DFT results

Ge (P63/mmc, No. 194), hexagonal-diamond structure | DFT-PBEsol | a 3.997 Å | c-axis lattice parameter 6.593 Å